{"compound": "[Ir(C3H2O4)(H2O)4]+ in water", "system": "octahedral, singlet, ligand bound by 2 carboxyl O; ligand, in any protonation state: malonate", "method": "ωB97M-V/SMD//B3LYP-D4 with no outer waters", "Ir–ligand Wiberg bond order (carboxyl O donor)": 0.47, "lowest Ir–H2O bond order (Wiberg)": 0.33, "highest Wiberg bond index (WBI) between Ir and a coordinated water molecule": 0.38}